Sc9Ti13N26 (C2/m) by r2SCAN -> modulus of elasticity in shear 152 GPa, Young's modulus (Y) 367 GPa
B1 Ga1 Mo1 (Cmcm) by r2SCAN -> magnetic moment per atom 0.00 μB/atom
Co2 Ni4 P6 Sr3(010) slab (Immm) by r2SCAN -> surface energy per unit area 0.90 J/m²
kesterite Ag2ZnSiS4 by r²SCANh -> magnetic moment per atom 0.00 μB/atom
Sn2 Ti1 W1 (P-3m1) by r2SCAN -> magnetic moment per atom 0.06 μB/atom
HgReCl6 (R3), (10-17) surface by r²SCAN+rVV10 (remark: may be polar) -> surface energy per unit area 0.23 J/m²
La2 O5 Re1 (I4/m), NM calculation by r2SCAN -> mass per unit volume 7.49 g/cm³, cohesive energy 6.77 eV/atom
Fe1 Ta2 Te6 (C2/m) by r²SCAN+rVV10 -> atomic volume 26.4 Å3/atom
Br12 Cl12 Cs7 K1 Mn4 Tl4 (C2) by r²SCAN+rVV10 -> mass per unit volume 4.40 g/cm³, energy relative to competing phases 53 meV per atom, cohesive energy 3.19 eV/atom
NiAl2SiO6 (R3) by HSE06 (remark: the magnetic order is undecided) -> magnetic moment per atom 0.20 μB/atom
Sb3 Sc2 Si5 (C2/m) by r²SCAN+rVV10 -> magnetic moment per atom 0.00 μB/atom
O6 Os1 Ti2 (P2_1/c) by r²SCAN+U -> maximum altermagnetic splitting ΔE_max 0.33 eV, mean altermagnetic band splitting 0.078 eV, E(lowest non-altermagnetic order) − E(lowest altermagnetic order) -0.3 meV per magnetic atom
strontium fluorosilicate (R-3) by r2SCAN -> ΔE_f -3.78 eV/atom
Al3 Se6 Y1 (P1) by r²SCAN+rVV10 -> mass per unit volume 4.08 g/cm³, energy relative to competing phases 22 meV per atom, cohesive energy 4.45 eV/atom
Pd1 Si3 (Cmcm), NM calculation by r2SCAN -> mass per unit volume 4.29 g/cm³, cohesive energy 4.73 eV/atom, density of states at the Fermi level 0.13 per eV per atom
Fe1 Ir2 Mn5 (P4/mmm) by r2SCAN -> magnetic moment per atom 0.78 μB/atom
Sc4MnCo6Si (P-3m1), (10-12) surface by r²SCAN+rVV10 -> surface energy per unit area 2.16 J/m²
Bi1 Fe3 Sb2 Ta3(0001) slab (P3m1), NM calculation by PBEsol (remark: may be polar) -> surface energy per unit area 1.93 J/m²
Cr1 Nb12 O10 (I4mm) by r2SCAN -> atomic volume 12.8 Å3/atom
Ag1 Pd3 Se1 (Pa-3) by PBEsol+DMFT at 600 K with a fixed double counting -> magnetic-ion character at the poorer band edge in DMFT, set to 0 if gapless or if a wide band determines the gap 0.00 %
SmCr2Si2 (I4/mmm) by r2SCAN (remark: 4f moments left out) -> largest local moment 2.98 μB, saturation magnetic polarisation J_s 0.00 T, magnitude of the spin polarization at the Fermi level 0.00 %, energy of the lowest non-ferromagnetic order relative to the ferromagnetic state -321.7 meV per magnetic atom
iron(III) tantalate (P2_1/c) by r²SCAN+U+rVV10 -> calculated minimum direct band gap 2.86 eV
Ge3 Hf1 (P-3m1) by r2SCAN -> mass per unit volume 8.49 g/cm³, energy relative to competing phases 334 meV per atom, cohesive energy 4.53 eV/atom, density of states at the Fermi level 0.34 per eV per atom
Al1 Bi3 Cu3 In1 (P1) by r²SCAN+rVV10 -> mass per unit volume 9.06 g/cm³, energy relative to competing phases 43 meV per atom, cohesive energy 3.37 eV/atom, density of states at the Fermi level 0.29 per eV per atom